First-principles data

Q: What does HSE06 ΔSCF on r2SCAN+rVV10 geometries give for a Si atom (in Cl4Si2; bonded to Cl and Si, and to 2 O of the surface) of the adsorbed product of the step O-H* + O-Si(SiCl3)Cl2* → (O)2Si(SiCl3)Cl* + HCl (earlier: Si2Cl6 binds at O-H and loses Cl as HCl; SiCl3 = trichlorosilyl) on hydroxylated α-Al2O3(0001), with 15.3 bridging OH per nm² (coverage 0.73 per nm²) (remark: not checked against measurements; the product may have lower forms)?
A: The Si 2p3/2 core-level shift with respect to Si bound to 3 Cl and another Si in gaseous Si<sub>2</sub>Cl<sub>6</sub> is -3.08 eV.

Task: estimate the HSE06 ΔSCF on r2SCAN+rVV10 geometries result for a Cl atom (bonded to Nb; Cl-Nb 2.36 Å; one of 4 alike) of intact adsorbed NbCl5 on α-cristobalite SiO<sub>2</sub>(101) slab with single (Q3) silanols at a coverage of 4.9 nm⁻² (coverage 0.61 per nm²) (remark: not checked against measurements).
Answer: Cl 2p3/2 chemical shift referenced to gas-phase NbCl<sub>5</sub>, mean of 5 Cl bonded to Nb -1.17 eV

Task: estimate the TASK on r2SCAN geometries result for GaSb (F-43m) with Be on 6.25% of the Ga sites (1.1×10²¹ cm⁻³) (periodic array of neutral dopants, at the undoped r2SCAN+rVV10 lattice, no spin-orbit coupling) (remark: not checked against measurements).
Answer: Fermi level depth below the valence band maximum (undoped host, rigid-band approximation, same hole concentration) 0.415 eV and DOS at the Fermi level in the rigid-band approximation (undoped host, same hole density) 4.5e+21 per eV per cm³

Q: What does r²SCAN give for Si on Y's site next to interstitial H in cubic Y2O3 (space group Ia-3) (charge +2, C1 symmetry, atom: the defect's Si, with 4 O as neighbours)?
A: The largest wavenumber from the one-atom partial Hessian (rest of the lattice frozen) is 602 cm⁻¹, the Einstein wavenumber along the intermediate principal axis (all other atoms fixed) is 589 cm⁻¹ and the single-atom vibrational frequency in the softest direction with all other atoms frozen is 558 cm⁻¹.

Task: estimate the r2SCAN+rVV10 result for the band of the wag of NH2 bonded to Al (the lower in wavenumber of 2 such; 2 modes per cell) at the reacting site before the step N-H* + N-Hf(NH2)3* → (N)2Hf(NH2)2* + NH3 (earlier: HfCl4 binds at N-H and loses Cl as HCl, then NH3 replaces the grafted group's Cl with NH2, releasing HCl (three times)) on (10-10) surface of AlN with one NH<sub>2</sub> group bonded to each outermost aluminum and one hydrogen atom to each outermost nitrogen (0.9 nm² cell).
Answer: contribution of the assigned motion to the band 30 %

Task: estimate the rev-vdW-DF2//r2SCAN+rVV10 result for the reaction NH3(g) + CH3* → NH2* + CH4(g) (exchange with a surface group; the molecule's H atom bonds to the surface group's C atom, and the rest of the molecule stays on the surface) at a surface Sc atom next to N on otherwise bare GaN(10-10) (a neighbouring N bears H, 1.32 nm² cell) (remark: not checked against measurements).
Answer: adsorption energy before reaction (negative if bound) -1.59 eV, reaction energy from separated reactants to separated products -1.97 eV, reaction energy from separated reactants to adsorbed products, before desorption -2.24 eV and product desorption energy 0.27 eV

Task: estimate the r²SCAN result for an O atom (neighbours Ga at 1.83 Å (which has 4 O), Zn at 1.97 Å (5 O), In at 2.15 Å (5 O)) in a-InGaZnO<sub>4</sub> (cooling rate 3 K/ps) (defect-free, quenched sample 6) (remark: not checked against measurements; a learned potential made the glass).
Answer: O 1s binding energy shift without final-state effects, relative to the O average in the defect-free film -0.29 eV

Q: What does r2SCAN+rVV10 give for an O vacancy near the interface of amorphous Al2O3 on SnO(001) (2.8 Å into the SnO from interface 2, at a site bonded to 4 Sn) (remark: one site in one model; one charge is only metastable; the same calculation in HSE06 missed its lab check)?
A: The defect transition level (+1/0) above E<sub>V</sub> of SnO is -0.19 eV.

Q: What does r2SCAN+rVV10 give for the short-circuited Ir/o-Hf<sub>0.5</sub>Zr<sub>0.5</sub>O<sub>2</sub>/Ir heterostructure (polar Pca2_1 phase, all layers (111)-oriented) (6 cation planes thick, ordered alloy, fcc Ir strained to fit the film, abrupt single-domain model, polarization counted from cubic fluorite, with 1/2 O added and 1/2 H added for each outermost cation at its top interface, polarized away from the top interface) (remark: not checked against measurements)?
A: The top-contact Schottky barrier for electrons minus that of the stoichiometric contact is 0.45 eV.

Q: What does PBEsol ΔSCF on r2SCAN+rVV10 geometries give for an F atom (in F4W; bonded to W, and to Ta of the surface; one of 3 alike) of reacted WF6 (split into F4W (on Ta) and 2 × F (on Ta)) on bare Ta(110) (coverage 0.81 per nm²) (remark: not checked against measurements; other products may be lower)?
A: The F 1s binding energy shift relative to F bonded to W in gas-phase WF<sub>6</sub> (work function of the adsorbate-free surface added) is -3.07 eV.

Q: What does DD-RSH-CAM give for interstitial As in rhombohedral LaAlO3 (space group R-3c) (remark: a lower state may be missing; the guest may have taken a host atom's site; r2SCAN misplaces the host's 4f levels; an unsure finite-size correction; the host's gap may be too wide; this method missed its lab check)?
A: The (5+/3+) charge transition level above the VBM is 2.65 eV and the (5+/3+) charge transition level below the CBM is 3.77 eV.

Q: What does ωB97M-V//ωB97X-D3(BJ) give for the gas-phase dissociation Y(NH2)(NEtMe)2⁻ → Y(NH2)(NEtMe)⁻ + NEtMe (remark: not checked against measurements)?
A: The dissociation energy at 0 K is 3.10 eV.

Task: estimate the r2SCAN + harmonic transition-state theory result for a regular Si-O bond near the interface of SiO2 on relaxed Si0.25Ge0.75(001) (2.1 Å into the amorphous SiO2 from interface 1, total charge 0, reaction: among the atoms of Si-O + H2, a step that breaks Si-O and H-H and forms Si-H and O-H) (remark: one path at one site in one model; a more direct path may be much lower; only H's modes are counted; no tunnelling; not checked against measurements).
Answer: forward kinetic isotope effect, k<sub>H</sub>/k<sub>D</sub>, at 125 °C 1.2, forward kinetic isotope effect, k<sub>H</sub>/k<sub>D</sub>, at 400 °C 1.6, reverse H/D kinetic isotope effect at 125 °C 2.9 and reverse H/D kinetic isotope effect at 400 °C 2.1

Task: estimate the r2SCAN+rVV10 result for Cl-covered Rh(111) at a coverage of 16.1 Cl atoms/nm², starting from the clean surface (0.75 nm² cell) (remark: a rebuilt layer, which a real surface needn't reach; from a provisional projection; r2SCAN+rVV10's magnetism here may be an artefact).
Answer: arithmetic mean of the Cl-Rh ICOHP over added Cl atoms bonded to 2 Rh -2.55 eV and mean Cl-Rh bond order (ICOBI) for added Cl bonded to 2 Rh 0.40

Q: What does HSE06 (partly with r2SCAN force constants) + T-matrix and Boltzmann transport give for interstitial Ni in 4H-SiC (space group P63mc) (4H polytype, charge +1, 1 unpaired electron, no free-carrier scattering, 1e20 defects/cm³) (remark: the same calculation in r2SCAN missed its lab check on dopants that give free carriers; the defect's scattering is probably a little low; leaves out scattering by the defect's spin or reorientation; rough, as its electronic state depends on the k-points)?
A: The average phonon-defect scattering rate at 2 THz is 0.64 ns⁻¹, the average phonon-defect scattering rate at 3 THz is 9.7 ns⁻¹, the average phonon-defect scattering rate at 4 THz is 79 ns⁻¹, the average phonon-defect scattering rate at 6 THz is 170 ns⁻¹, the average phonon-defect scattering rate at 8 THz is 110 ns⁻¹ and the average phonon-defect scattering rate at 12 THz is 93 ns⁻¹.

Q: What does r2SCAN + transition-state theory with a kT/h prefactor give for near-interface Ge dangling bond (back bonds: 2 Ge, 1 O) in GeO<sub>2</sub> on Ge(001) (0.9 Å into the Ge from interface 1, total charge 0, reaction: among the atoms of Ge-H + HCl, a step that breaks Ge-H and O-H and forms Ge-Cl and H-H) (remark: one path at one site in one model; a more direct path may be much lower; the products have a lower arrangement; not checked against measurements)?
A: The log10 k<sub>r</sub> (s⁻¹, ZPE-corrected, T = 125 °C) is 10.9 and the log10 k<sub>r</sub> (s⁻¹, ZPE-corrected, T = 400 °C) is 11.9.

Q: What does r2SCAN-D4//ωB97X-D3(BJ) give for the gas-phase ion-pair formation e⁻ + Pt(OH)(acac) → Pt(acac)⁺ + OH⁻ + e⁻ (acac: acetylacetonato) (remark: not checked against measurements)?
A: The thermochemical onset at 0 K is 8.99 eV.

Q: What does B3LYP-D4/C-PCM give for the reaction of Si(NH<sub>2</sub>)<sub>2</sub>F-N(SiH<sub>3</sub>)<sub>2</sub> (cluster model of silicon nitride) with HO<sub>2</sub>⁻ in water that cleaves the Si-N bond of the cluster while leaving the O-O bond of HO<sub>2</sub>⁻ intact (3 further explicit waters, etchant at 1 mol/L, associative path) (remark: this method missed its lab check; probably overstates the barrier, as another protonated group would leave first; ωB97M-V's Si-N barriers are far below those from measured etch rates)?
A: The rise in G at 25 °C evaluated between the same two points as the ωB97M-V barrier is 73.5 kJ mol⁻¹.

Task: estimate the r²SCAN result for a freestanding (110) thin film (t = 1.46 nm) of cubic osmium monosilicide (space group Pm-3m) (7 atomic layers, 300 K, current along [001]) (remark: not checked against measurements).
Answer: ballistic-limit G/W 11.9 G₀/nm, area-normalized ballistic conductance 0.632 ×10¹⁵ S/m², ballistic conductance per unit area relative to bulk 1.46 and conductivity relative to bulk at the same constant relaxation time 0.862

Q: What does DD-r2SCAN give for an Os<sub>Cd</sub> center in zinc-blende cadmium telluride (net spin 0 μB at charge +2 and 1 μB at charge +1) (remark: such values missed their lab check)?
A: The relaxation energy in charge state +2, from the equilibrium geometry of charge state +1 is 0.28 eV, the dimensionless Huang–Rhys coupling constant S for the defect relaxing in charge state +2 from its charge +1 geometry is 31, the effective phonon frequency ħΩ for charge state +2 in the +2/+1 configuration coordinate diagram is 8 meV, the relaxation energy in charge state +1, from the equilibrium geometry of charge state +2 is 0.28 eV, the dimensionless Huang–Rhys coupling constant S for the defect relaxing in charge state +1 from its charge +2 geometry is 29 and the effective phonon frequency ħΩ for charge state +1 in the +2/+1 configuration coordinate diagram is 9 meV.

Task: estimate the TASK on r2SCAN geometries result for heavily doped AlP (F-43m) with 3.12% substitution of P by S ([S] = 7.6×10²⁰ cm⁻³) (periodic array of neutral dopants, at the undoped r2SCAN lattice, no spin-orbit coupling) (remark: the same calculation in HSE06 missed its lab check).
Answer: theoretical bandgap shift upon doping, measured between the host-like band edges -0.014 eV

Task: estimate the r²SCAN result for a Ga atom (with a share of the trapped electrons; neighbours O at 1.84, 1.88 and 1.95 Å; nearest metal Ga at 2.42 Å; 2.97 Å from the defect) at interstitial H (charge -1; as a hydroxyl; nearest metals Ga at 2.4 Å, Ga at 2.5 Å, Ga at 2.8 Å, Ga at 3.0 Å and Ga at 3.0 Å) in amorphous Ga2O3 (remark: such values missed their lab check; a learned potential made the glass; metals trap two of the electrons; includes a lasting rearrangement of the glass).
Answer: nuclear quadrupole coupling constant C_Q of ⁷¹Ga -24.4 MHz and η<sub>Q</sub> 0.66

Q: What does r²SCAN give for an In atom (with a share of the trapped electrons; neighbours O at 2.06, 2.17, 2.35 and 2.48 Å; nearest metal In at 2.73 Å; 4.89 Å from the defect) at interstitial H (charge -1; as a hydroxyl; nearest metals Zn at 2.6 Å, In at 2.7 Å, Ga at 2.8 Å, Zn at 2.8 Å and In at 2.8 Å) in amorphous InGaZnO_x (In/Ga/Zn molar ratio 5/1/6) (remark: not checked against measurements; a learned potential made the glass; it may ionize in a larger cell; metals trap two of the electrons, and in HSE06 such forms are almost never as stable as charge +1; without the cell's charged background, about 0.2 eV higher per unit of positive charge; with the core hole its sign may differ)?
A: The In 1s binding energy shift without final-state effects, relative to the In average in the defect-free film is -0.01 eV and the initial-state ΔBE(In 1s) vs. the same atom without the defect is -0.17 eV.

Task: estimate the RPBE on rescaled r2SCAN geometries result for an excess sulfur atom in a-Ta<sub>4</sub>N<sub>5</sub> (in one cell, at the highest saddle of the easiest endless path, with nearby atoms N 1.96, Ta 2.40, Ta 2.46, Ta 2.47, Ta 2.76 Å away, without zero-point energy) (remark: not checked against measurements; a most stable site has a host atom moved to another place, and a lower one may have been missed; for H in metallic glasses such barriers are mostly above the measured ones; a learned potential made the glass).
Answer: activation barrier for diffusion 3.45 eV